Computed values

1. wurtzite AlN co-doped with 25% Mg and 25% Hf on the cation sublattice, with the dopants restricted to every other basal plane, no applied stress or strain, modeled with an Al24Mg12Hf12N48 cell: HSE06 (remark: not checked against measurements) lattice parameter a 3.301 Å, cell parameter c 5.134 Å
2. rutile-phase TiO2 containing 1 Al and 1 Ta in place of Ti atoms per 8 formula units, lowest-energy arrangement considered, -2% biaxial epitaxial strain, (110) film, space group Cm, ideal rutile axes ordered a ≤ b, single-domain state at 0 K with strain held fixed: LDA (remark: the same calculation in r2SCAN+rVV10 missed its lab check; for one orientation of the dopants; the cell is polar, so this may be a frozen ferroelectric's response; r2SCAN+rVV10 missed a lab check of how strain shifts anatase's soft mode; undoped rutile TiO2 comes out much too soft) polarisation response to a 1 MV/cm field normal to the film, in the more polarisable sense 9.78 μC/cm2, capacitive energy density at 1 MV/cm (E ⊥ film plane, softer bias direction) 5.21 J/cm³
3. the reaction BHOC(CH3)(CHC(CH3)(O))* → BOC(CH3)(CHC(CH3)(O))* + H* on Mo(110): harmonic transition-state theory on optB88-vdW//rev-vdW-DF2 (remark: the same calculation in rev-vdW-DF2 missed its lab check on barriers) log10(k_1/s⁻¹), forward step, T = 200 °C 10.7, log10(k_1/s⁻¹), forward step, T = 300 °C 11.2, log10(k_1/s⁻¹), forward step, T = 400 °C 11.6, log₁₀(k_−1/s⁻¹), reverse step, per site with θ = 1 for each reacting adsorbate, T = 300 °C 11.0
4. the reaction O3* → O2* + O* on Ir(111) precovered with 5.8 O per nm², 1.03 nm² cell: optB88-vdW//rev-vdW-DF2 (remark: the same calculation in rev-vdW-DF2 missed its lab check on clean surfaces' barriers; an adsorbed state may be short-lived; it may split as it lands; no saddle was found on the path) forward barrier on the proposed reaction coordinate, measured from the adsorbed reactant 0.00 eV
5. gas-phase ligand exchange between WOF4 and BH3 to form WH(O)F3 and BH2F: ωB97M-V//ωB97X-D3(BJ) (remark: not checked against measurements) enthalpy of reaction at 298 K -18.7 kJ/mol, Gibbs free energy change for the reaction at 100 °C and 1 bar -29.8 kJ/mol, Gibbs free energy change for the reaction at 200 °C and 1 bar -32.6 kJ/mol, Gibbs free energy change for the reaction at 300 °C and 1 bar -35.4 kJ/mol, Gibbs free energy change for the reaction at 400 °C and 1 bar -38.1 kJ/mol
6. NbBe3 (space group R-3m), r2SCAN structure: PBEsol + Boltzmann transport with a constant mean free path (remark: the same calculation in r2SCAN missed its lab check) apparent carrier density 1/(e·abs(⟨R_H⟩)) at 295 K 1.36 ×10²² cm⁻³, μ_Hall/ℓ (T = 295 K, MFP ℓ in nm) 2.40 cm²/Vs
7. step Al(N(CH3)2)* → Al* + N(CH3)2* on the (110) face of IrAl, Al/Ir-terminated: harmonic transition-state theory on RPBE//rev-vdW-DF2 log10(k_1/s⁻¹), forward step, T = 200 °C -8.5, log10(k_1/s⁻¹), forward step, T = 300 °C -5.0, log10(k_1/s⁻¹), forward step, T = 400 °C -2.6, log₁₀(k_−1/s⁻¹), reverse step, per site with θ = 1 for each reacting adsorbate, T = 300 °C 9.5
8. amorphous TiO2 surface with an OH density of 4.1 nm⁻², reaction O-H* + HfCl4 → O-HfCl3* + HCl at a full inhibitor layer of butylphosphonic acid (bound by BuPO3H2 + OH* → PC4H10O3* + H2O; 3.4 per nm²), less one molecule per cell,, 10 Pa gas pressure, 1.46 nm² cell: transition-state theory on HSE06-D3(BJ)//r2SCAN+rVV10 (remark: not checked against measurements; from a constrained structure, not a true saddle; one patch of a glass that a learned potential made; the products lie above the transition state; the reference layer relaxed to a lower form; with estimated vibrations) log10 of the rate constant from the adsorbed state in s⁻¹ at 250 °C -5.3
9. gas-phase oxidative addition Ru(C2H5)Cp(CO) + SiH2Cl2 → Ru(SiH2Cl)(C2H5)CpCl(CO): transition-state theory with Eckart tunneling on r2SCAN-D4//ωB97X-D3(BJ) (remark: the same calculation in ωB97M-V missed its lab check on rates; part of the path wasn't followed, so the barrier may be higher; may be far slower at low pressure) log10 k at 100 °C (high-pressure limit, k in cm³ molecule⁻¹ s⁻¹) -17.2, log10 k at 200 °C (high-pressure limit, k in cm³ molecule⁻¹ s⁻¹) -16.9, log10 k at 300 °C (high-pressure limit, k in cm³ molecule⁻¹ s⁻¹) -16.6, log10 k at 400 °C (high-pressure limit, k in cm³ molecule⁻¹ s⁻¹) -16.4
10. In-substituted 3C-SiC (F-43m) at a doping level of 1.8×10²¹ atoms/cm³ (3.7% of C lattice positions), neutral dopants arranged periodically, fixed undoped r2SCAN cell, without spin-orbit interaction: TASK on r2SCAN geometries (remark: not checked against measurements) proportion of the CBM wavefunction residing on In 5.7 %, exchange splitting of the conduction band minimum (minority minus majority spin) 0.030 eV
11. otherwise adsorbate-free Si(001) 2×1 surface with one C atom in the subsurface directly under the adsorption site, reaction Cl* + H* → HCl(g) (recombinative desorption) at neighbouring atoms of two dimers in one row (Si-Cl and Si-H), in-plane supercell area 2.36 nm²: r2SCAN+rVV10 (remark: not checked against measurements; a bare dimer is flat rather than buckled in some state; a state with two lone dangling bonds may have a lower, spin-polarized form) reaction energy ΔE_r to the isolated products 3.15 eV, ΔE(ads. products), pre-desorption reaction energy 2.85 eV, E_des (product) 0.30 eV
12. β-silicon nitride, N site at Wyckoff position 6h: HSE06 N–Si distance to the 3 nearest Si neighbors 1.73 Å, radial force constant k_r between N and each of its 3 nearest Si neighbours 15.9 eV/Å²
13. reaction Ru(C2H5)Cp(CO)2* → RuCp(CO)2* + C2H5* on Ru(0001) precovered with 1.9 (Cp) per nm², slab cell with a surface area of 1.59 nm²: RPBE//rev-vdW-DF2 saddle-point energy with respect to the gaseous reactant 1.15 eV, change in apparent activation energy relative to the clean surface, both measured from the gas phase 0.84 eV
14. perovskite polymorph of CaHfO3, orthorhombic Pnma film, (110) epitaxy, isotropic in-plane strain -2%: r2SCAN+rVV10 (remark: not checked against measurements) average bond length at the Ca sites 2.429 Å, shortest Ca bond length 2.291 Å, effective CN of Ca atoms 6.5, greatest distance of any Ca atom from its ideal site 0.32 Å, average bond length at the Hf sites 2.072 Å, shortest Hf bond length 2.055 Å
15. V_O in amorphous In-Ga-Zn-O (In:Ga:Zn = 3:1:1 at. ratio), 168-atom model no. 4: r2SCAN + transition-state theory (remark: a learned potential made the glass; not checked against measurements; the highest saddle's energy is only estimated) Arrhenius E_a of defect diffusivity D, charge +2, 100–400 °C 1.25 eV, log10 of the frequency factor D_0 for diffusion in cm²/s, charge +2, 100–400 °C -2.7
16. reduced-density amorphous InGaZnO4 (ρ = 5.53 g cm⁻³), 17 O atoms (those within 4 Å of the defect) at an O vacancy holding two H (charge 0; as two H on metals; the missing O was bonded to 1 Ga and 2 Zn; nearest metals Zn at 1.7 Å, Ga at 2.2 Å, Zn at 2.6 Å, Zn at 3.3 Å and Ga at 3.7 Å): r2SCAN (remark: not checked against measurements; a learned potential made the glass; includes a lasting rearrangement of the glass) mean initial-state O 1s core-level shift (CLS) in binding energy vs. the same atoms without the defect -0.08 eV